Crystal & Symmetry & Case & Theory & Remark & Result \\
\hline
NiGe & P4/nmm & -1.5% biaxial strain in the (110) plane & rVV10 & - & density of states within about 0.2 eV of the Fermi level 0.350 states/eV per atom; mean Fermi velocity 5.392 10⁵ m/s; energy relative to the unstrained cell 5.742 meV/atom; mean in-plane stress, positive in tension -4.662 GPa \\
trigonal TaTiSi$_{2}$C$_{4}$ & P3m1, #156 & - & PBEsol & - & density of states within about 0.2 eV of the Fermi level 0.294 states/eV per atom; shear modulus (Hill average) 78.54 GPa; Young's modulus (Hill average) 208.4 GPa; elastic constant C11 356.1 GPa; elastic constant C12 118.8 GPa; elastic constant C13 122.8 GPa \\
VW & Amm2 & on the lattice of TiW & HSEsol & doubtful & density of states within about 0.2 eV of the Fermi level 0.996 states/eV per atom \\
orthorhombic NbRuIrCo & Pmmm, #47 & at 6 GPa & optB88-vdW & - & density of states within about 0.2 eV of the Fermi level 0.864 states/eV per atom; mean Fermi velocity 4.130 10⁵ m/s \\
cubic MnIrPtAl & F$\bar{4}$3m, #216 & - & LDA & - & density of states within about 0.2 eV of the Fermi level 0.562 states/eV per atom; mean Fermi velocity 3.861 10⁵ m/s; spin polarisation near the Fermi level -34.87 %; largest spin moment on one atom 3.631 μB \\
rock-salt indium monoselenide & Fm$\bar{3}$m, #225 & +1.5% biaxial strain in the (001) plane & PBEsol & - & density of states within about 0.2 eV of the Fermi level 0.479 states/eV per atom; mean Fermi velocity 8.584 10⁵ m/s \\
trigonal Sc$_{2}$HfIr$_{2}$ & P$\bar{3}$m1, #164 & +1.5% uniaxial strain along [11-20] & HSE06 & - & density of states within about 0.2 eV of the Fermi level 0.506 states/eV per atom; energy relative to the unstrained cell 1.848 meV/atom; uniaxial stress, positive in tension 1.931 GPa \\
orthorhombic La$_{2}$ZnSi & Amm2, #38 & on the lattice of La2AlSi & PBEsol & - & density of states within about 0.2 eV of the Fermi level 0.899 states/eV per atom; mean Fermi velocity 2.312 10⁵ m/s; Drude plasma energy (mean over directions) 2.265 eV; resistivity times mean free path, ρλ (mean over directions) 31.69 10⁻¹⁶ Ω m² \\
orthorhombic osmium diboride & Pmmn, #59 & - & rev-vdW-DF2 & - & density of states within about 0.2 eV of the Fermi level 0.204 states/eV per atom \\
beta-TiCu$_{3}$ & - & -3% uniaxial strain along [010] & OFR2 & - & density of states within about 0.2 eV of the Fermi level 0.654 states/eV per atom \\
ZrAgAl & P-6m2 & +1.5% uniaxial strain along [0001] & LDA & - & density of states within about 0.2 eV of the Fermi level 0.680 states/eV per atom; mean Fermi velocity 3.694 10⁵ m/s \\
tetragonal Cr$_{4}$Ru & I4/m, #87 & - & WC & - & density of states within about 0.2 eV of the Fermi level 1.166 states/eV per atom \\
cubic MoV$_{2}$ & Fd$\bar{3}$m, #227 & - & LDA & - & density of states within about 0.2 eV of the Fermi level 0.630 states/eV per atom \\
trigonal Nb$_{2}$PtAl$_{3}$ & P3m1, #156 & - & vdW-DF-cx & - & density of states within about 0.2 eV of the Fermi level 0.716 states/eV per atom \\
cubic MgScPtAu & F$\bar{4}$3m, #216 & - & PBEsol & - & density of states within about 0.2 eV of the Fermi level 0.486 states/eV per atom; mean Fermi velocity 8.147 10⁵ m/s; shear modulus (Hill average) 39.70 GPa; Young's modulus (Hill average) 107.6 GPa; elastic constant C11 152.8 GPa; elastic constant C12 109.4 GPa \\
tetragonal RhPt$_{2}$Sn & P4/mmm, #123 & - & WC & - & density of states within about 0.2 eV of the Fermi level 0.639 states/eV per atom; mean Fermi velocity 3.005 10⁵ m/s \\
A15 V$_{3}$Ir & Pm$\bar{3}$n, #223 & +1.5% uniaxial strain along [001] & r2SCAN+SOC & - & density of states within about 0.2 eV of the Fermi level 0.533 states/eV per atom; energy relative to the unstrained cell 3.895 meV/atom; uniaxial stress, positive in tension 6.125 GPa \\
trigonal HfMoSi$_{2}$C$_{4}$ & P3m1, #156 & +2% biaxial strain in the (0001) plane & LDA+SOC & doubtful: the average over energy may be far from the value at the Fermi level itself, and can even change the other way & density of states within about 0.2 eV of the Fermi level 0.335 states/eV per atom \\
monoclinic MgGe$_{2}$HgTe$_{4}$ & P2/m, #10 & on the lattice of MgSn2HgTe4 & rVV10 & - & density of states within about 0.2 eV of the Fermi level 0.277 states/eV per atom \\
orthorhombic AlZrZnSn & Pmmm, #47 & - & PBEsol & - & density of states within about 0.2 eV of the Fermi level 0.455 states/eV per atom; mean Fermi velocity 5.913 10⁵ m/s; shear modulus (Hill average) 47.10 GPa; Young's modulus (Hill average) 121.9 GPa; Drude plasma energy (mean over directions) 6.023 eV; resistivity times mean free path, ρλ (mean over directions) 10.95 10⁻¹⁶ Ω m² \\
YGa3 & Pm-3m & on the lattice of YAl3 & optB88-vdW & - & density of states within about 0.2 eV of the Fermi level 0.417 states/eV per atom; mean Fermi velocity 7.357 10⁵ m/s \\
W3Nb & Cmcm & - & WC & - & density of states within about 0.2 eV of the Fermi level 0.361 states/eV per atom \\
hexagonal Ta$_{2}$P$_{3}$ & P$\bar{6}$m2, #187 & - & HISS+SOC & - & density of states within about 0.2 eV of the Fermi level 0.428 states/eV per atom \\
FeCo2PdN & P4/mmm & - & HSE06 & - & density of states within about 0.2 eV of the Fermi level 0.241 states/eV per atom; spin polarisation near the Fermi level -70.01 %; largest spin moment on one atom 3.297 μB \\